Computed values

formula, system, theory, remark, result
(10-10) surface of ruthenium carrying 4.4 F per nm² on the terrace, "etch step *RuF2 + *F → RuF3(g) (the Ru is an adatom, and takes F from the terrace), 0.92 nm² supercell", transition-state theory on rev-vdW-DF2//r²SCAN+rVV10, not checked against measurements; its electronic state is in doubt; r2SCAN+rVV10's magnetism here may be an artefact; the products lie above the transition state, log10 of the rate constant of crossing the barrier in s⁻¹ (25 °C) 11.3; log10 of the rate constant of crossing the barrier in s⁻¹ (250 °C) 12.0; log10 of the rate constant of crossing the barrier in s⁻¹ (600 °C) 12.3
α-cristobalite SiO2(101) with 4.9 single silanols per nm², "reaction O-H* + O-SiCl3* → (O)2SiCl2* + HCl (later ligand exchange; following O-H* + SiCl4 → O-SiCl3* + HCl; the grafted Si is bonded to one O of the surface), 1.63 nm² cell", transition-state theory on ωB97M-V//r²SCAN+rVV10 with a CCSD(T) cluster correction, r2SCAN+rVV10 missed its lab check on barriers, log10 of the rate constant of crossing the barrier in s⁻¹ (100 °C) -8.6; log10 of the rate constant of crossing the barrier in s⁻¹ (200 °C) -4.3; log10 of the rate constant of crossing the barrier in s⁻¹ (300 °C) -1.6; log10 of the rate constant of crossing the barrier in s⁻¹ (400 °C) 0.4
"Cl-terminated Si(100)-(2×1), one Cl per dimer atom", "etch step (*Si)2(*SiCl)SiCl + Cl(g) → (*Si)(*SiCl)SiCl2 + *Si• (Cl• breaking the Si-Si back bond; biaxially strained by +2%), 1.23 nm² supercell", transition-state theory on RPBE//r²SCAN+rVV10, r2SCAN+rVV10 missed its lab check on barriers; a barrierless path may exist; semilocal DFT tends to lower or remove radicals' barriers; the saddle may be that of another motion, "log10 of the rate constant of crossing the barrier in s⁻¹ (from the adsorbed state, 25 °C) 8.8"
"hydroxylated wurtzite ZnO(10-10), with 3.0 terminal OH, 3.0 bridging OH and 3.0 H2O per nm²", "reaction O-H* + AlCl3 → O-AlCl2* + HCl (first ligand exchange), 1.34 nm² cell", transition-state theory on HSE06-D3(BJ)//r²SCAN+rVV10, r2SCAN+rVV10 missed its lab check on barriers; other bonds change too; the products lie above the transition state, "log10 of the rate constant of crossing the barrier in s⁻¹ (from an intermediate, 100 °C) 3.8; log10 of the rate constant of crossing the barrier in s⁻¹ (from an intermediate, 200 °C) 5.8; log10 of the rate constant of crossing the barrier in s⁻¹ (from an intermediate, 300 °C) 7.2; log10 of the rate constant of crossing the barrier in s⁻¹ (from an intermediate, 400 °C) 8.2"
monoclinic HfO2(001) hydroxylated to 7.6 bridging OH/nm², "reaction O-Zr(C5H5)(NMe2)2* + H2O → O-Zr(C5H5)(NMe2)(OH)* + HNMe2 (co-reactant's ligand exchange; following O-H* + ZrCp(NMe2)3 → O-Zr(C5H5)(NMe2)2* + HNMe2; the grafted Zr is bonded to two O and one OH of the surface), cell area 1.06 nm²", transition-state theory on rev-vdW-DF2//r²SCAN+rVV10, r2SCAN+rVV10 missed its lab check on barriers; a higher saddle may lie on the way; the barrier may be largely the molecule's release from another site, "log10 of the rate constant of crossing the barrier in s⁻¹ (from the adsorbed state, 300 °C) 5.6; log10 of the rate constant of crossing the barrier in s⁻¹ (from the adsorbed state, 400 °C) 6.7"
"fluorinated bixbyite In2O3(111), with 10.1 F per nm²", "etch step *InF3 + *O + HF(g) + H2O(g) → *InF3-F + *O-H + H2O(g) (HF splitting its H-F bond over InF3 and O, with H2O as the proton's relay), at a site with one In that starts bonded to O at 2.09, O at 2.17, O at 2.29, F at 2.11, F at 2.16 and F at 2.24 Å, 1.78 nm² cell", transition-state theory on rev-vdW-DF2//r²SCAN+rVV10, "not checked against measurements; a higher saddle may lie on the way; a lower path may exist; a surface atom is also pulled from its site; the products lie above the transition state; the surface has many forms, and lower ones may exist", "log10 of the rate constant of crossing the barrier in s⁻¹ (from the adsorbed state, 25 °C) -6.5; log10 of the rate constant of crossing the barrier in s⁻¹ (from the adsorbed state, 250 °C) 1.9; log10 of the rate constant of crossing the barrier in s⁻¹ (from the adsorbed state, 600 °C) 6.3"
"chlorinated α-Al2O3(0001), with 5.1 terminal Cl and 5.1 bridging OH per nm²", "reaction O-H* + ZrCp(NMe2)3 → O-Zr(C5H5)(NMe2)2* + HNMe2 (first ligand exchange), 1.37 nm² supercell", transition-state theory on ωB97M-V//r²SCAN+rVV10, r2SCAN+rVV10 missed its lab check on barriers; a higher saddle may lie on the way; a lower path may exist; the saddle covers only a later part of the step, "log10 of the rate constant of crossing the barrier in s⁻¹ (from an intermediate, 100 °C) -46.9; log10 of the rate constant of crossing the barrier in s⁻¹ (from an intermediate, 200 °C) -34.3; log10 of the rate constant of crossing the barrier in s⁻¹ (from an intermediate, 300 °C) -26.0; log10 of the rate constant of crossing the barrier in s⁻¹ (from an intermediate, 400 °C) -20.2"
β-Si3N4(0001) passivated by 6.0 NH2 and 6.0 NH per nm², "etch step (*N)SiF3 + HF(g) + H2O(g) → *NH + H2O(g) + SiF4(g) (HF breaking the last Si-N back bond, with H2O as the proton's relay; once the site has reacted with 2 HF; the site also has a dative bond), 1.50 nm² supercell", transition-state theory on r²SCAN+rVV10, this method missed its lab check on barriers; the reference surface relaxed to a lower form, "log10 of the rate constant of crossing the barrier in s⁻¹ (from the adsorbed state, 25 °C) -8.1; log10 of the rate constant of crossing the barrier in s⁻¹ (from the adsorbed state, 250 °C) 0.9; log10 of the rate constant of crossing the barrier in s⁻¹ (from the adsorbed state, 600 °C) 5.7"
"otherwise clean Ge(001)-2×1, strained by −3.0% in its plane", "reaction SiH3* → SiH2* + H* (decomposition of an adsorbed fragment; the group's H moves to a surface Ge atom that is three or more bonds from its site, and its Si atom bonds to a surface Ge atom that is two bonds from its site) at the two atoms of one dimer (Ge-SiH3 and Ge-H), 2.41 nm² cell", transition-state theory on HSE06-D3(BJ)//r²SCAN+rVV10, "r2SCAN+rVV10 missed its lab check on barriers; a lower path may exist; a state with two lone dangling bonds may have a lower, spin-polarized form", log10 of the rate constant of crossing the barrier in s⁻¹ (300 °C) -1.3; log10 of the rate constant of crossing the barrier in s⁻¹ (400 °C) 0.7; log10 of the rate constant of crossing the barrier in s⁻¹ (500 °C) 2.2
otherwise clean (110)-oriented AlSb surface, "reaction CH3* + H* → CH4(g) (recombinative desorption) at two top atoms that face each other across a trough (Al-CH3 and Sb-H), 1.61 nm² supercell", transition-state theory on HSE06-D3(BJ)//r²SCAN+rVV10, r2SCAN+rVV10 missed its lab check on barriers, log10 of the rate constant of crossing the barrier in s⁻¹ (400 °C) 4.3; log10 of the rate constant of crossing the barrier in s⁻¹ (550 °C) 5.7; log10 of the rate constant of crossing the barrier in s⁻¹ (700 °C) 6.7
otherwise H-passivated Ge(001)-2×1 surface, "reaction CH3* + H* → CH4(g) (recombinative desorption) at the two atoms of one dimer (Ge-CH3 and Sn-H), 2.56 nm² supercell", transition-state theory on rev-vdW-DF2//r²SCAN+rVV10, r2SCAN+rVV10 missed its lab check on barriers; the surface rearranged as it relaxed, log10 of the rate constant of crossing the barrier in s⁻¹ (300 °C) -1.8; log10 of the rate constant of crossing the barrier in s⁻¹ (400 °C) 0.5; log10 of the rate constant of crossing the barrier in s⁻¹ (500 °C) 2.2
clean monoclinic ZrO2(001) surface, "etch step *OH + *OH → *O + H2O(g) (H2O forming from OH and a neighbouring OH; once the site has reacted with 2 HF), cell area 1.07 nm²", transition-state theory on RPBE//r²SCAN+rVV10, "not checked against measurements; the initial surface may have a lower form; the products lie above the transition state; the surface is metastable, as it has a lower form", log10 of the rate constant of crossing the barrier in s⁻¹ (25 °C) -1.2; log10 of the rate constant of crossing the barrier in s⁻¹ (250 °C) 5.0; log10 of the rate constant of crossing the barrier in s⁻¹ (600 °C) 8.2